At the r2SCAN+rVV10//rev-vdW-DF2 level, O/WSi2(112) (adatom, Si-terminated tetragonal substrate, preadsorbed Si at 14.5 nm⁻²) (slab area 1.24 × 10⁻¹⁴ cm² per cell) (remark: the same calculation in rev-vdW-DF2 missed its lab check on clean surfaces; the surface itself rearranges; the layer rearranges into a lower form than its reference; an adsorbed state may be short-lived; the search may have missed a lower arrangement of the layer) shows a formation energy relative to H2O(g) and H2(g) of -1.69 eV and a change in adsorbate binding energy from the clean surface (positive = weakened, negative = strengthened) of -0.62 eV.

At the rev-vdW-DF2 level, an ordered monolayer of the thiol C11H25NS (R-SH → RS* + H*, R = 11-aminoundecyl, H* on a surface anion) on clean AlN(10-10) surface (remark: this kind of calculation missed its lab check) shows a most stable coverage by energy per molecule (among 2.59, 3.24 and 4.32) of 3.24 molecules/nm².

At the r²SCAN level, a Ga atom (bonded to 4 O; 3.19 Å from the defect) at an O vacancy holding one H (charge +1; as H on metal; the missing O was bonded to 2 Ga and 1 Zn; nearest metals Ga at 1.8 Å, Zn at 2.1 Å, Ga at 2.8 Å, Zn at 2.9 Å and Ga at 3.2 Å) in amorphous Ga-Zn oxide (Ga:Zn = 1:1) (remark: not checked against measurements; a learned potential made the glass; without the cell's charged background, about 0.2 eV higher per unit of positive charge; with the core hole its sign may differ) shows a Ga 1s binding energy shift in the initial-state approximation, relative to the Ga mean in the pristine film of 0.08 eV and an initial-state contribution to the Ga 1s binding energy shift, referenced to the same atom with no defect present of 0.10 eV.

According to PBEsol on HSE06 geometries, Zr on Hf's site next to a vacancy of O in HfO2 in Pca21 (charge -1, spin 1/2, on the O site with 4 Hf at a mean 2.18 Å, about C1 symmetry, nucleus: Hf with 7 O at 2.04 to 2.22 Å, 3.93 Å from the atom with the most spin) (remark: hardly checked against measurements for such a metal; the electron may be partly the host's own; the orbital term is left out, and may be large; the isotropic part lacks core polarization) has an isotropic hyperfine coupling constant of ¹⁷⁷Hf of 8.28 MHz and an axial part (A∥ − A_iso)/2 of the ¹⁷⁷Hf hyperfine tensor of 0.38 MHz.

At the HSE06 ΔSCF on r2SCAN geometries level, the S_O–Zr_Si complex in α-quartz silica in P3_221, No. 154 (charge +2, atom: O with 1 Si at 1.71 Å, 1 S at 1.78 Å and 1 Zr at 2.15 Å, 1.6 Å from the defect) (remark: such values missed their lab check) shows a change in oxygen 1s binding energy from its perfect-crystal value of 3.05 eV.

At the rev-vdW-DF2 level, solid Ga2(C7H17N2O)2(Me)4 (C7H17N2O has SMILES CN(C)CC([O-])CN(C)C) (molecular crystal, space group P-1, 1 formula unit per primitive cell, hypothetical packing copied from the In analogue, an ordered model of a disordered crystal) shows a lowest optical phonon frequency at q = 0 of 35 1/cm.

At the HSE06 ΔSCF on r2SCAN+rVV10 geometries level, a surface Mg atom (bonded to 5 O; 2.2 Å below the adsorbate-free surface's top heavy atom) beside the adsorbed product of the step Si2Cl6 → SiCl3* + SiCl3* (SiCl3 = trichlorosilyl) on clean MgO(100) (adsorbed at a surface density of 0.71 × 10¹⁴ per cm²) (remark: its lab check passed, but had no case like this; its calibration, in a metal, may not carry over; the product may have lower forms) shows a Mg 2p3/2 BE (vs. E_vac of the adsorbate-free surface, one-point calibration to experiment) of 53.66 eV.

At the HSE06 on r2SCAN geometries level, a Zn atom (bonded to 4 O; 3.03 Å from the defect) at interstitial H (charge +1; as a hydroxyl; nearest metals Ga at 2.5 Å, Zn at 2.6 Å, Zn at 2.9 Å, Zn at 2.9 Å and Zn at 3.0 Å) in amorphous Ga-Zn-O with Ga:Zn = 1:5 (remark: such values missed their lab check; a learned potential made the glass) shows a ⁶⁷Zn NQCC (C_Q) of 24.9 MHz.

According to r²SCAN, a Ga atom (bonded to 5 O; to 4 O without the defect; 2.57 Å from the defect) at interstitial H (charge -1; as a hydroxyl; nearest metals Zn at 2.3 Å, Zn at 2.4 Å, Ga at 2.6 Å, In at 2.6 Å and In at 3.0 Å) in amorphous In-Ga-Zn oxide (In:Ga:Zn = 1:3:2) (remark: such values missed their lab check; a learned potential made the glass; metals trap two of the electrons, and in HSE06 such forms are almost never as stable as charge +1) has a ⁷¹Ga quadrupolar coupling constant C_Q of 14.4 MHz and an EFG asymmetry parameter η of 0.82.

According to ωB97M-V/SMD//B3LYP-D4 with no outer waters, [Cd(C2H4NO2)2(H2O)2] (solvent: water) (distorted octahedral, singlet, ligand bound by 2 amine N and 2 carboxyl O; ligand, in any protonation state: glycinate) has an IAO charge on Cd of 1.54 e, a mean intrinsic atomic orbital charge per glycinate ligand of -0.81 e, a mean net charge per inner-sphere water molecule in the intrinsic atomic orbital basis of 0.05 e and a q_IAO(most positive H) of 0.426 e.

According to DD-r2SCAN, the Fe_Ga–V_N complex in wurtzite gallium nitride in P6_3mc, No. 186 (μ_tot(q = +1) = 5 μB, μ_tot(q = 0) = 4 μB) (remark: from an extrapolated curve; such barriers missed their lab check, and real ones can be far lower) has a classical barrier for electron capture at charge state +1 (configuration-coordinate diagram) of 0.93 eV.

According to harmonic transition-state theory on optB88-vdW//rev-vdW-DF2, the bond-breaking step that turns adsorbed CH3CH2NHCH3 into adsorbed CH3CHNHCH3 plus hydrogen adatom on Co/Si-terminated CoSi2(110) (remark: the same calculation in rev-vdW-DF2 missed its lab check on barriers) has a base-10 logarithm of the forward reaction rate constant in s⁻¹ at 200 °C of 2.9, a base-10 logarithm of the forward reaction rate constant in s⁻¹ at 300 °C of 4.6, a base-10 logarithm of the forward reaction rate constant in s⁻¹ at 400 °C of 5.7, a log10 of the reverse rate constant in s⁻¹ at 300 °C, per site at unit coverages of 3.6 and a log10 of the reaction probability per gas-surface collision at 300 °C of -2.1.

At the r²SCAN level, an O atom (bonded to 2 In and 1 Zn; 1.71 Å from the defect) at interstitial H (charge -1; as a hydroxyl; nearest metals Zn at 2.5 Å, In at 2.7 Å, In at 2.8 Å, In at 3.0 Å and Zn at 3.1 Å) in amorphous In-Ga-Zn oxide (In:Ga:Zn = 2:1:2) (remark: such values missed their lab check; a learned potential made the glass; metals trap two of the electrons, and in HSE06 such forms are almost never as stable as charge +1; includes a lasting rearrangement of the glass) shows a C_Q(¹⁷O) of 4.28 MHz and an EFG asymmetry parameter η of 0.88.

According to rev-vdW-DF2, the transition state for diffusion of N into the Al-terminated Al3Ti(110) surface (1.4 N atoms/nm², between its most stable site on the surface and that up to 2.15 Å deep) has a N height above the topmost atoms of the clean surface of -1.98 Å, a nearest-neighbor N–Al distance of 1.88 Å, a nearest-neighbor N–Ti distance of 1.93 Å and a Bader net atomic charge Q(N) of -2.12 e.

At the transition-state theory on HSE06-D3(BJ)//r2SCAN+rVV10 level, the etch step (*GeH)(*Si)2Si(OH) + HBr(g) → (*GeH)(*Si)SiBr(OH) + *SiH (HBr breaking the Si-Si back bond) on Si0.5Ge0.5(100), with OH on each dimer's Si and H on its Ge, on alternate sides of the row (at a site where one Si atom starts bonded to O at 1.66, Si at 2.35, Si at 2.37, Ge at 2.47 Å, 1.22 nm² cell) (remark: r2SCAN+rVV10 missed its lab check on barriers; a lower path may exist; one random arrangement of the alloy; other bonds change too) shows a log10 of the reaction rate per free site (s⁻¹) from the gas at 1 Torr and 25 °C of -14.2, a log10 of the reaction rate per free site (s⁻¹) from the gas at 1 Torr and 250 °C of -7.0, a log10 of the reaction rate per free site (s⁻¹) from the gas at 1 Torr and 600 °C of -3.0, a log10 of the first-order rate constant in s⁻¹ for reaction of the adsorbed reactant at 25 °C of -12.0, a log10 of the first-order rate constant in s⁻¹ for reaction of the adsorbed reactant at 250 °C of -1.4 and a log10 of the first-order rate constant in s⁻¹ for reaction of the adsorbed reactant at 600 °C of 4.2.

At the ωB97M-V/SMD//B3LYP-D4 level, Si-H oxidation in Si(OSiH3)2(SiH3)-H by H2O2 with NH3 in water (Si native oxide cluster model) (3 additional explicit water molecules, 1 M preassociated etchant, stepwise oxidation) (remark: this method missed its lab check; probably too high, as this functional overestimates saddles with a long O-O bond) shows a gas-phase electronic contribution to ΔG‡ at 25 °C of 34.1 kJ mol⁻¹, a ΔΔG‡_solv (continuum model, 25 °C) of -22.5 kJ mol⁻¹, a ZPE correction to the activation free energy at 25 °C of 8.4 kJ mol⁻¹, a thermal enthalpy correction to ΔG‡ (excluding ZPE) at 25 °C of -3.1 kJ mol⁻¹ and an entropic contribution (−TΔS‡) to the Gibbs free energy of activation at 25 °C of 65.9 kJ mol⁻¹.

According to rev-vdW-DF2//r2SCAN+rVV10, the reaction Al* + F* + H(Me2amd)(g) → Al(Me2amd)* + HF(g) (Me2amd = N,N'-dimethylacetamidinate) at a top Al atom (originally bonded to 3 F and 3 O) on (0001) surface of fluorinated α-Al2O3, 10.2 F atoms/nm² (restructured surface, 1.37 nm² supercell) (remark: not checked against measurements; the surface has many rebuilt forms, and lower ones may exist) has a ΔE of ligand uptake of -1.39 eV.

According to rev-vdW-DF2, NH2 adsorbed on Rh(111) precovered with 1.3 hfac per nm² (1.57 nm² cell, hfac: hexafluoroacetylacetonate) has a shortest N–Rh bond length between adsorbate and surface of 2.05 Å and a longest intra-adsorbate N-H bond length of 1.03 Å.

At the r2SCAN ΔSCF on r2SCAN+rVV10 geometries level, a Cl atom (in Cl3Ti; bonded to Ti, and to Ge of the surface) of the adsorbed product of the step TiCl4 → TiCl3* + Cl* on bare Ge(100), with buckled dimers (p(2×2)) (coverage 0.78 per nm²) (remark: not checked against measurements; the product may have lower forms) shows a ΔBE(Cl 2p3/2) vs. Cl bonded to Ti in TiCl4(g) of -2.00 eV, a Cl 2p3/2 binding-energy shift excluding final-state relaxation, relative to Cl bound to Ti in gaseous TiCl4 of 0.14 eV and a final-state relaxation contribution to the Cl 2p3/2 chemical shift from chlorine bonded to titanium in the free TiCl4 molecule of -2.14 eV.

According to rev-vdW-DF2, a Hf monomer on bare RuAl(110) has a nearest-neighbor Ru distance at the lowest-energy site of 2.40 Å, an adsorption height at the most stable site, measured from the clean surface's topmost atom of 1.89 Å, a Bader charge in the most favourable adsorption site of 0.81 e and an absolute value of the Hirshfeld-projected spin moment on the adatom, most stable site of 0.00 μB.

At the r²SCAN level, Pd on La's site in cubic La2O3 in Ia-3 (on the 8a site with 6 O neighbours at a mean 2.45 Å) shows a shortest Pd–O separation, defect charge +2 of 2.06 Å, a distance of the Pd atom from the lattice site, charge +2 of 0.00 Å, a shortest Pd–O separation, defect charge +1 of 2.12 Å, a distance of the Pd atom from the lattice site, charge +1 of 0.00 Å, a shortest Pd–O separation, defect charge 0 of 2.14 Å and a distance of the Pd atom from the lattice site, charge 0 of 0.05 Å.

According to PBEsol on r2SCAN geometries, Mg migration by the interstitial mechanism in ZrC in Fm-3m (remark: not checked against measurements) has a migration barrier in all three dimensions of 1.47 eV and a formation energy of the highest transition state for Mg migration, referenced to bulk Mg of 8.48 eV.

At the PBE0-D3(BJ)/SMD//B3LYP-D4 level, Si nitride Si-N bond cleavage by H2PO4⁻ (Si(NH2)2(OH)-NH2 cluster, aqueous phase) (explicit solvation by 3 further H2O, 1 mol dm⁻³ etchant, by an associative mechanism) (remark: this method missed its lab check) shows a complexation free energy at 25 °C (reactant complex minus separated reactants) of -2.9 kJ mol⁻¹, a Gibbs free energy change at 25 °C from the separated reactants to transition state 1 (Si-O bond-forming step) of 22.5 kJ mol⁻¹, a ΔG of the adduct intermediate with respect to the separate reactants at 25 °C of -30.4 kJ mol⁻¹, a Gibbs free energy change ΔG on going from the separated reactants to the second TS (Si–N scission) at 25 °C of -15.5 kJ mol⁻¹ and a Gibbs free energy change from the separated reactants to the product complex at 25 °C of -73.6 kJ mol⁻¹.

According to HSE06-D3(BJ)//r2SCAN+rVV10, the reaction Hf* + 4 F* + 4 Hhfac(g) → Hf vacancy + Hf(hfac)4(g) + 4 HF(g) at a top Hf atom (originally bonded to 6 F) on HfF4(-111) surface (periodic surface cell, 1.78 nm² in area) (remark: r2SCAN+rVV10 missed its lab check on which materials etch) has a net reaction energy per atom removed of 2.27 eV.

At the DFT-LDA level, polar orthorhombic (Pca21) ZrO2 with In on 6.25% of the cation sites and compensating vacancies on 1.56% of the O sites ((111) layer under equibiaxial strain of +2%, one Zr30In2O63 special quasi-random cell, domain-wall-free polarization reversal through the tetragonal phase) (remark: not checked against measurements) shows an energy difference between the reversed and initial states at fixed dopant positions of -3.6 meV per formula unit and a ½ΔP on switching, c-axis component of 47.3 μC/cm2.

According to HSE06 on r2SCAN geometries, a Zn atom (bonded to 4 O; 3.61 Å from the defect) at an O vacancy with one H 3.5 Å away (charge -1; as H on metal; the missing O was bonded to 1 In and 3 Zn; the metals nearest to the vacant site are In at 1.6 Å, In at 1.8 Å, Zn at 2.0 Å, Zn at 3.6 Å and In at 3.9 Å) in amorphous InGaZnO4 (cooled at 270 K/ps) (remark: such values missed their lab check; a learned potential made the glass; metals trap two of the electrons, and in HSE06 such forms are almost never as stable as charge +1; includes a lasting rearrangement of the glass) has a ⁶⁷Zn NQCC (C_Q) of 42.5 MHz.

According to LAK with a full core hole on r2SCAN geometries, an O atom (neighbours Ga at 1.88 Å (which has 4 O), Ga at 1.88 Å (4 O), Ga at 1.94 Å (4 O)) in amorphous In-Ga oxide (In:Ga = 1:5) (defect-free, quenched sample 5, 1 eV broadening, energy scale calibrated to ZnO's measured peak) (remark: such values missed their lab check; a learned potential made the glass) has an O K-edge onset energy (σ = 0.25 Mb) of 532.89 eV, an E_centroid (O K-edge XAS, 528–548 eV) of 538.90 eV, an energy position of peak 1 of 3 in the O K-edge X-ray absorption near-edge structure of 534.6 eV, a position of the 2nd of 3 oxygen K-edge absorption peaks of 538.2 eV and an energy of the 3rd of 3 absorption maxima at the oxygen K edge of 542.5 eV.

According to transition-state theory on HSE06-D3(BJ) on r2SCAN+rVV10 geometries, a single HF molecule on free-standing monolayer hexagonal BN with a four-atom nanopore centred on a missing N, rimmed by 6 atoms each with one H (remark: not checked against measurements; rough, by a factor of ten or more; no tunnelling) has a per-pore rate of crossing the membrane barrier as log₁₀(r/s⁻¹), from the free gas at 25 °C and 1 bar of 0.7 and a per-pore rate of crossing the membrane barrier as log₁₀(r/s⁻¹), from the free gas at 400 °C and 1 bar of 3.0.

At the optB88-vdW//rev-vdW-DF2 level, CH3C(CH2)OH(ads) on Ir(100) (remark: the same calculation in rev-vdW-DF2 missed its lab check) shows an adsorption energy E_ads (negative = bound) of -1.79 eV and a formation energy relative to CH4(g), H2O(g) and H2(g) of 1.52 eV.

According to rev-vdW-DF2, MoCl5* → MoCl4* + Cl* on Mo(321) precovered with 5.4 Al/nm² (slab area 1.11 × 10⁻¹⁴ cm² per cell) (remark: this method missed its lab check on clean surfaces' barriers; it may split as it lands) has an intrinsic activation energy of the surface step, from the adsorbed reactant of 0.11 eV.

According to binary-encounter-Bethe (BEB) theory on G0W0 levels//ωB97X-D3(BJ), gaseous Hf(OEt)3 (name: triethoxohafnium) (remark: not checked against measurements) has a total cross section for ionization by electron impact at 50 eV of 26.8 Å², a total cross section for ionization by electron impact at 70 eV of 28.5 Å², a total cross section for ionization by electron impact at 100 eV of 27.9 Å², a total cross section for ionization by electron impact at 200 eV of 22.4 Å², a total cross section for ionization by electron impact at 500 eV of 13.3 Å² and a total cross section for ionization by electron impact at 1000 eV of 8.09 Å².

At the r²SCAN level, the Si_Al–Te_As complex in zinc-blende aluminum arsenide (q = 0) shows an average Bader charge of 3 As atoms 2.6 Å from the defect center of -1.72 e, an average Bader charge of 3 Al atoms 3.9 Å from the defect center of 1.98 e, an average Bader charge of 2 Al atoms 4.0 Å from the defect center of 1.99 e, an average Bader charge of 3 Al atoms 4.2 Å from the defect center of 1.99 e, an average Bader charge of 3 As atoms 5.0 Å from the defect center of -1.98 e and a q_Bader(As) for one atom 6.4 Å from the defect center of -1.99 e.